{"compound": "copper dialuminide", "space_group": "I4/mcm, tetragonal", "system": "H interstitial defect", "method": "RPBE", "remark": "not checked against measurements", "relative formation energy of H (most stable site = 0) under extreme Cu-rich conditions, at which a native defect forms at no energy cost [eV]": 0.00, "relative formation energy of H (most stable site = 0) under extreme Al-rich conditions, at which a native defect forms at no energy cost [eV]": 0.00, "relative formation energy of H (most stable site = 0) at chemical potentials midway between the two limits [eV]": 0.00}
{"compound": "Ir(cyclo[C(CHCH3)CHCHCHCH])* → Ir* + cyclo[C(CHCH3)CHCHCHCH]* on Al/Ir-terminated IrAl(110)", "method": "rev-vdW-DF2", "remark": "a much lower path may exist", "r(Ir···C) of the scissile bond in the transition structure [Å]": 3.49, "imaginary frequency of the transition state (magnitude, rigid slab) [1/cm]": 55, "q_Bader(ads) at the TS [e]": -1.82, "ΔZPE‡ (forward) [eV]": -0.07}
{"compound": "HCl-covered InP(110) (0.7 HCl/nm², initially bare)", "system": "reaction HCl(g) → HCl(surface, split or whole), 1.47 nm² surface cell", "method": "HSE06//r2SCAN+rVV10", "remark": "r2SCAN+rVV10 missed its lab check on metals", "average ΔE of reaction over the coverage range from zero to the present coverage [eV]": -1.30}
{"compound": "W(110) (clean surface)", "system": "reaction [C2H5O]* + Hf(MeCp)2Me(OMe) → Me* + [C2H5O]Hf(MeCp)2(OMe) (Hf(MeCp)2Me(OMe) = methoxo(methyl)bis(methylcyclopentadienyl)hafnium) at a full inhibitor layer of ethanol (bound by EtOH → C2H5O* + ½ H2; 6.7 per nm²), 1.48 nm² supercell", "method": "r2SCAN+rVV10", "remark": "an inhibitor lifts off the surface, over an unknown barrier; includes a rearrangement of the surface", "atoms-in-molecules (AIM) charge of the reacting W atom at the transition state [e]": -0.03, "atoms-in-molecules (AIM) charge of the reacting O atom at the transition state [e]": -1.22, "atoms-in-molecules (AIM) charge of the reacting Hf atom at the transition state [e]": 2.42, "atoms-in-molecules (AIM) charge of the reacting C atom at the transition state [e]": -0.43}
{"compound": "one Ir atom on free-standing graphene with a single C vacancy, at 4% biaxial tension", "system": "where it lands, in a periodic sheet of 71 atoms", "method": "r2SCAN+rVV10", "adatom-side work function [eV]": 4.36}
{"compound": "Zn–Os pair (neutral atoms, isolated)", "system": "lowest state found, positive when the dipole vector (− to +) points toward Os", "method": "scalar-relativistic r2SCAN", "dipole moment function μ(R) at R = 2.4 Å [D]": 0.12}
{"compound": "Co_2/SiO2(101) (α-cristobalite, 4.9 Si-CH3 nm⁻²)", "system": "lowest-energy flat-lying configuration", "method": "r2SCAN+rVV10", "minimum Co–Co distance within the cluster [Å]": 2.22, "shortest distance to a surface H atom [Å]": 1.84, "qB(cluster) [e]": 0.19, "sum of the Hirshfeld spin moments of the cluster atoms [Bohr magnetons]": 4.0, "E_adh, frozen free-cluster reference (positive = bound) [eV]": 0.83}
{"compound": "amorphous porous organosilicate (SiCOH) with a 2:3 molar ratio of methyl groups to silicon (Si27C18O45H54 structural model)", "system": "reaction Si-O + HF → Si-F + H-O of one molecule with one Si-O bond, at one 1.63 Å bond selected for a low product energy, attacked Si coordinated by 3 O and 1 C, leaving O by 2 Si, Si–O–Si angle 138°", "method": "r2SCAN on r2SCAN+rVV10 geometries", "remark": "not checked against measurements; the glass is a bond-switching model", "energy of the pre-reaction complex relative to the gas-phase molecule and the bare glass [eV]": -0.29}
{"compound": "indium aluminum nitride InAl7N8", "space_group": "Cm, monoclinic", "system": "substitutional Sn on the In site, ordered alloy", "method": "DD-RSH-CAM", "remark": "a lower state may be missing; this method missed its lab check", "transition level (+/-) above Ev [eV]": 4.98, "transition level (+/-) below Ec [eV]": 0.24}
{"compound": "amorphous oxide with a metal composition of In:Ga:Zn = 5:1:6", "system": "O atom (bonded to 1 In and 3 Zn at 2.00 to 2.17 Å), quenched, defect-free, sample ID 2", "method": "r2SCAN with semicore states", "remark": "such values missed their lab check; a learned potential made the glass", "electric quadrupole coupling constant C_Q of the O-17 nucleus [MHz]": 1.85}
{"compound": "aqueous-phase reaction of HF2⁻ with the hydrogen-terminated Si10 cage that cleaves the Si(OH)2-Si bond at an edge site representing the (100) surface", "system": "extra explicit waters: 3, etchant: 1 M, mechanism: associative", "method": "ωB97M-V/C-PCM//B3LYP-D4", "remark": "this method missed its lab check", "Gibbs free energy of the product complex relative to the separated reactants at 25 °C [kJ/mol]": -80.3}
{"compound": "clean Si(100)-p(2×2) with buckled dimers", "system": "etch step CHF3(g) → CHF2 (on 1 Si) + F (on 1 Si) (CHF3 breaking its C-F bond), 1.18 nm² surface cell", "method": "transition-state theory on r2SCAN+rVV10", "remark": "not checked against measurements", "log10 of the rate of passing over the activation barrier in s⁻¹ per available site, gas reactant at 1 Torr, 25 °C": -2.4, "log10 of the rate of passing over the activation barrier in s⁻¹ per available site, gas reactant at 1 Torr, 250 °C": -0.6, "log10 of the rate of passing over the activation barrier in s⁻¹ per available site, gas reactant at 1 Torr, 600 °C": 0.6, "log10 of the rate constant (s⁻¹) from the adsorbed state at 25 °C": 4.0, "log10 of the rate constant (s⁻¹) from the adsorbed state at 250 °C": 7.3, "log10 of the rate constant (s⁻¹) from the adsorbed state at 600 °C": 9.0}
{"compound": "Bi vacancy in freestanding monolayer BiOCl", "method": "r2SCAN+rVV10", "remark": "a further charge may be stable", "lowest-energy charge state for a mid-gap Fermi level [e]": -2}
{"compound": "hexagonal ZnO (P63mc) with Lu substituting for 6.25% of the Zn atoms (2.6×10²¹ cm⁻³)", "system": "neutral dopants arranged periodically, fixed undoped r2SCAN cell, without spin-orbit interaction", "method": "HSE06 on r2SCAN geometries", "remark": "not checked against measurements", "n/ND": 1, "computed band gap Eg of the undoped host [eV]": 2.514}
{"compound": "Ir", "space_group": "Fm-3m", "system": "free-standing 0.68 nm thick (110) film, 5 atomic layers, with 9.5 Cl atoms/nm² adsorbed in an ordered layer on the top face", "method": "DFT (r2SCAN)", "remark": "not checked against measurements; magnetic here, unlike the bulk, perhaps spuriously; the adsorbed atoms are so close that they probably repel and overlap", "chlorine adsorption energy ΔE_ads per adatom (referenced to ½ Cl2, negative if favorable, without zero-point correction) [eV]": -1.59}
{"compound": "amorphous TiO2 with 4.1 OH per nm²", "system": "reaction O-H* + MoO2Cl2 → O-MoO2Cl* + HCl at a full inhibitor layer of trimethoxy(propyl)silane (bound by Si(nPr)(OMe)3 + H* → SiC5H13O2* + CH4O; 2.0 per nm²), less one molecule per cell,, 1.46 nm² cell, gas at 10 Pa", "method": "transition-state theory on optB88-vdW//r2SCAN+rVV10", "remark": "not checked against measurements; one patch of a glass that a learned potential made; with estimated vibrations", "Arrhenius activation energy at 400 °C, relative to the adsorbed state [eV]": 1.02, "log10 of the surface reaction rate constant relative to the adsorbed state, k in s⁻¹, T = 400 °C": 5.2, "log10(k_−1/s⁻¹) for the reverse step at 400 °C": 9.0, "Arrhenius-form activation energy for release of the gaseous product from the surface at 400 °C [eV]": 0.41, "log10[k_des(product) (s⁻¹)] at 400 °C": 11.9, "log10 of the probability of reaction per gas-surface collision at 400 °C": -3.3}
{"compound": "hydroxylated α-Al2O3(0001), with 15.3 bridging OH per nm²", "system": "C atom (in C13H17HfO; bonded to H and 2 C; one of 3 alike) of the adsorbed product of the step O-H* + Hf(MeCp)2Me(OMe) → O-Hf(MeCp)2(OMe)* + CH4, coverage 0.73 per nm²", "method": "HSE06 ΔSCF on r2SCAN+rVV10 geometries", "remark": "not checked against measurements; the product may have lower forms", "core-level C 1s binding-energy shift (relative to C bonded to H, 2 C and Hf in gaseous Hf(MeCp)2Me(OMe), 1.42, 1.42 and 2.50 Å from its heavy neighbours) [eV]": -2.67}
{"compound": "amorphous In-Ga-Zn oxide (In:Ga:Zn = 5:1:3)", "system": "Zn atom (neighbours O at 1.89, 1.90 and 1.90 Å; nearest metal Zn at 3.06 Å; 2.28 Å from the defect) at an O vacancy (charge +2; the missing O was bonded to 2 In and 2 Zn; nearest metals Zn at 2.3 Å, In at 2.6 Å, Zn at 2.8 Å, In at 2.8 Å and Ga at 3.1 Å)", "method": "HSE06 ΔSCF on r2SCAN geometries", "remark": "not checked against measurements; a learned potential made the glass; includes a lasting rearrangement of the glass; without the cell's charged background, about 0.2 eV higher per unit of positive charge", "zinc 2p core-level binding energy minus its mean value in the film without defects [eV]": 1.30}
{"compound": "clean (-111) surface of monoclinic ZrO2", "system": "ordered monolayer of the amine C18H39N (R-NH2 → RNH2*, R = octadecyl), grafting density 2.25 molecules/nm², 1 per simulation cell", "method": "rev-vdW-DF2", "remark": "this kind of calculation missed its lab check; such tilts were far too large", "chain tilt angle from the surface normal [°]": 67}
{"compound": "amorphous In-Ga-Zn oxide (In:Ga:Zn = 10:1:1)", "system": "105 O atoms, defect-free, quenched sample 2", "method": "DFT (r2SCAN)", "remark": "such values missed their lab check; a learned potential made the glass", "mean absolute ¹⁷O NQCC (C_Q) over all O nuclei [MHz]": 3.07, "magnitude of the ¹⁷O quadrupole coupling constant C_Q averaged over the 36 atoms with 3 metal nearest neighbors [MHz]": 4.58, "magnitude of the ¹⁷O quadrupole coupling constant C_Q averaged over the 69 atoms with 4 metal nearest neighbors [MHz]": 2.29}
{"compound": "amorphous InGaZnO4 of low density (5.53 g/cm³)", "system": "In atom (bonded to 5 O and 1 H; to 5 O without the defect; 2.02 Å from the defect) at interstitial H (charge -1; as H on metal; nearest metals In at 1.9 Å, In at 2.0 Å, Zn at 2.2 Å, Ga at 3.2 Å and Zn at 3.3 Å)", "method": "HSE06 on r2SCAN geometries", "remark": "such values missed their lab check, which had only other elements; a learned potential made the glass; usually not the lowest form at this charge", "¹¹⁵In C_Q [MHz]": -174}
{"compound": "amorphous W2N with one added V atom", "system": "inserted into the largest voids, then relaxed, average over sites", "method": "DFT (r2SCAN)", "remark": "not checked against measurements; a learned potential made the glass; the glass settled further at some sites", "solution energy with respect to elemental bulk V [eV]": -0.91}
{"compound": "amorphous oxide with a metal composition of In:Ga:Zn = 2:1:1", "system": "O atom (bonded to 3 In and 1 Zn; 3.40 Å from the defect) at an O vacancy (charge +2; the missing O was bonded to 1 In, 1 Ga and 2 Zn; nearest metals Zn at 1.9 Å, In at 2.4 Å, Zn at 2.8 Å, Ga at 2.8 Å and Ga at 3.6 Å)", "method": "DFT (r2SCAN)", "remark": "such values missed their lab check; a learned potential made the glass; includes a lasting rearrangement of the glass", "electric quadrupole coupling constant C_Q of the O-17 nucleus [MHz]": 2.20, "EFG tensor asymmetry": 0.88}
{"compound": "wurtzite AlN with Ga on 83.3% of the cation sites", "system": "stress-free, one quasi-random Ga40Al8N48 cell", "method": "hybrid DFT (HSE06)", "remark": "not checked against measurements", "a-axis lattice parameter [Å]": 3.170, "unit-cell parameter c [Å]": 5.147}
{"compound": "gaseous InEtCl2", "system": "name: dichloro(ethyl)indium", "method": "binary-encounter-Bethe (BEB) theory on Hartree-Fock orbitals with an ωB97M-V threshold", "remark": "not checked against measurements", "peak electron-impact total ionization cross section (TICS) [Å²]": 15.1, "position of the maximum in the electron ionisation cross-section [eV]": 74}
{"compound": "Cl at the Σ17 (530)[001] symmetric tilt grain boundary in bcc Mo", "system": "one solute atom per 0.87 nm²", "method": "DFT (PBEsol)", "remark": "only its sign in r2SCAN was checked against measurements", "Rice-Wang ΔW_sep per solute, most favorable free-surface site on either side of the fracture (< 0 embrittling) [eV]": -4.13}
{"compound": "amorphous Si36F8O68 representing fluorosilicate glass (SiOF) with 7 at.% F", "system": "reaction Si-F + HBr → Si-Br + HF of one molecule with one Si-F bond, at one 1.58 Å bond picked for a low transition state, with the attacked Si bonded to 1 F and 3 O, and the leaving F to 1 Si, at the transition state", "method": "r2SCAN+rVV10", "remark": "the glass is a bond-switching model", "QTAIM charge of the attacked Si center [e]": 3.17, "net Bader charge on the departing F [e]": -0.79, "Bader charge q of the Br from the incoming molecule [e]": -0.55, "net atomic charge of the transferred H from Bader analysis [e]": 0.61}
{"compound": "ferroelectric Pca2_1 Hf0.5Zr0.5O2(001) film sandwiched between W(110) electrodes under short-circuit conditions", "system": "8 cation planes thick, ordered alloy, bcc W strained to fit the film, abrupt single-domain model, polarization counted from cubic fluorite, with 1/6 O added for each outermost cation at its top interface, polarized away from the top interface, at the interface that the polarization points away from", "method": "r2SCAN+rVV10", "remark": "not checked against measurements", "density of atomic contacts across the interface between film-side Zr and electrode-side W [per nm²]": 13.9, "minimum d(Zr–W) across the interface (film Zr, electrode W) [Å]": 2.94, "average contact length d_avg from zirconium in the film to tungsten in the electrode [Å]": 3.53}
{"compound": "CH4 on Ru(0001)-(1×1)-H with H in fcc hollow sites", "system": "undissociated, 0.99 molecules/nm²", "method": "rev-vdW-DF2", "remark": "not checked against measurements", "adsorption energy (negative if bound) [eV]": -0.12}
{"compound": "the gas-phase dissociative electron attachment e⁻ + P(iPr)Cl2 → P(iPr)Cl⁻ + Cl", "method": "B2GP-PLYP-D3(BJ)//ωB97X-D3(BJ)", "remark": "not checked against measurements", "thermodynamic energy threshold E_thr at 0 K [eV]": 2.22}
{"compound": "gaseous YCp2", "system": "name: bis(cyclopentadienyl)yttrium", "method": "ωB97M-V without VV10//ωB97X-D3(BJ)", "molecular dipole moment [D]": 0.13}
{"compound": "amorphous Ga-Zn-O with Ga:Zn = 1:2", "system": "O atom (bonded to 1 Ga and 3 Zn at 1.83 to 2.07 Å), quenched, defect-free, sample ID 1", "method": "r2SCAN with semicore states", "remark": "such values missed their lab check; a learned potential made the glass", "electric quadrupole coupling constant C_Q of the O-17 nucleus [MHz]": 1.55}